α-cristobalite SiO2(101) with 4.9 single silanols per nm², surface O atom (bonded to 2 Si, and to Zr of the adsorbate; 1.3 Å below the adsorbate-free surface's top heavy atom) beside intact adsorbed ZrBr4, coverage 0.61 per nm² by PBEsol ΔSCF on r²SCAN+rVV10 geometries (remark: its lab check passed, but had no case like this) -> O 1s binding energy (referenced to the vacuum level of the adsorbate-free surface, calibrated to one measured line) 538.76 eV, O 1s relative binding energy (substrate line set to zero) 0.82 eV
amorphous Al₂O₃ surface with OH at an areal density of 7.2 nm⁻², surface O atom (bonded to H and 2 Al; donating an H bond to O; 3.3 Å below the adsorbate-free surface's top heavy atom) beside reacted XeF2 (split into Xe (with no bond to the surface) and 2 × F (on Al)), adsorbed at a surface density of 0.90 × 10¹⁴ per cm² by HSE06 ΔSCF on r²SCAN+rVV10 geometries (remark: its lab check passed, but had no case like this; one small patch, and a learned potential made the glass; the surface is metastable, as it has a lower form; other products may be lower) -> O 1s binding energy (referenced to the vacuum level of the adsorbate-free surface, calibrated to one measured line) 536.83 eV, O 1s relative binding energy (substrate line set to zero) 0.84 eV